According to r2SCAN-D4//ωB97X-D3(BJ), the gas-phase dissociative electron attachment e⁻ + TiF2(NMe2) → TiF2 + NMe2⁻ (remark: not checked against measurements) has a 0 K thermochemical threshold energy of 3.26 eV.
According to r2SCAN-D4//ωB97X-D3(BJ), the gas-phase ion-pair formation e⁻ + HfCp(NMe2)2 → Hf(NMe2)2⁺ + Cp⁻ + e⁻ (remark: not checked against measurements) has a 0 K thermochemical threshold energy of 8.14 eV.
At the CCSD(T)//ωB97X-D3(BJ) level, the gas-phase dissociative electron attachment e⁻ + AsH2Ph → AsHPh⁻ + H (remark: not checked against measurements) shows a 0 K thermochemical threshold energy of 1.51 eV.
At the B2GP-PLYP-D3(BJ)//ωB97X-D3(BJ) level, dissociative electron capture by gaseous CH3Br to give CH2Br⁻ and atomic hydrogen (remark: not checked against measurements) shows a 0 K thermochemical threshold energy of 3.39 eV.
According to PBE0-D3(BJ)//ωB97X-D3(BJ), the gas-phase dissociative electron attachment e⁻ + Ag(dmae) → Ag + dmae⁻ (dmae: 2-dimethylaminoethoxo) (remark: not checked against measurements) has a 0 K thermochemical threshold energy of 0.32 eV.
According to r2SCAN-D4//ωB97X-D3(BJ), the gas-phase dissociative electron attachment e⁻ + InH2(SiMe3) → InH(SiMe3)⁻ + H (remark: not checked against measurements) has a 0 K thermochemical threshold energy of 1.53 eV.
At the PBE0-D3(BJ)//ωB97X-D3(BJ) level, the gas-phase dissociative electron attachment e⁻ + SiMe3(NH2) → SiMe3 + NH2⁻ (remark: not checked against measurements) shows a 0 K thermochemical threshold energy of 3.90 eV.
According to B2GP-PLYP-D3(BJ)//ωB97X-D3(BJ), the gas-phase dissociative electron attachment e⁻ + Zr(NMe2)(OH)3 → Zr(NMe2)(OH)2⁻ + OH (remark: not checked against measurements) has a 0 K thermochemical threshold energy of 5.08 eV.